First-principles data

Calculations on Heusler Co2MnGa (space group Fm-3m) with HISS (remark: doubtful) yield a mean atomic volume of 13.9 Å³ per atom.
With PBEsol, we obtain for CGe$_{3}$Si$_{2}$ (space group No. 44) (under an applied pressure of 5 GPa) a mean atomic volume of 17.0 Å³ per atom.
With MACE-MPA-0 (machine-learned potential), we obtain for Hf$_{2}$Ir$_{3}$RuY$_{2}$ (space group No. 107) a mean atomic volume of 18.8 Å³ per atom.
Calculations on SnGeSi6 (space group Pmm2) (at 2 GPa) with GFN1-xTB (tight binding) yield a mean atomic volume of 22.8 Å³ per atom.
Calculations on LiMgNaTe$_{2}$ (space group No. 156) with MS1 yield a mean atomic volume of 28.4 Å³ per atom.
Calculations on AuCu$_{2}$Zr (space group No. 25) with PBEsol yield a mean atomic volume of 15.3 Å³ per atom.
With r²SCAN+D3(BJ), we obtain for ordered Zr$_{0.25}$Ti$_{0.75}$Si (space group No. 8) (+2% uniaxial deformation along [100]) a mean atomic volume of 15.4 Å³ per atom.
With PET-OMat-S (machine-learned potential), we obtain for MoZn$_{4}$Zr (space group No. 216) a mean atomic volume of 15.3 Å³ per atom.